Computed values

Formula & Symmetry & Case & Theory & Remark & Result & lab value \\
\hline
β-Ga₂O₃ & - & -1.5% equibiaxial strain in (010) & r²SCAN & - & lattice thermal conductivity at room temperature, averaged over x, y and z 18.90 W/m·K; average κ_L at room temperature (isotopically pure) 19.11 W/m·K & unstrained Ga2O3 (β, C2/m): thermal conductivity 21 W/(m K) \\
GeSi₃ & P3m1 & external pressure of 4 GPa & r²SCAN & doubtful: two programs disagree under PBEsol & lattice thermal conductivity at room temperature, averaged over x, y and z 84.60 W/m·K; lattice thermal conductivity parallel to c (300 K) 63.40 W/m·K; average κ_L at room temperature (isotopically pure) 96.62 W/m·K & Si0.75Ge0.25 (alloy, amorphous): thermal conductivity 0.76 W/(m K) (298 K, cross-plane, sputtered film), thermal conductivity 0.76 W/(m K) (298 K, sputtered film, out-of-plane) \\
ZnCN₂ & R-3m & - & r²SCAN & - & lattice thermal conductivity at room temperature, averaged over x, y and z 5.151 W/m·K; κ_L perpendicular to c at room temperature 4.237 W/m·K; lattice thermal conductivity parallel to c (300 K) 6.979 W/m·K; average κ_L at room temperature (isotopically pure) 5.185 W/m·K & - \\
GaAl₅Sb₆ & C222 & - & PET-MAD-S 1.6+D3(BJ) (machine-learned potential) & - & lattice thermal conductivity at room temperature, averaged over x, y and z 30.83 W/m·K; average κ_L at room temperature (isotopically pure) 31.33 W/m·K & - \\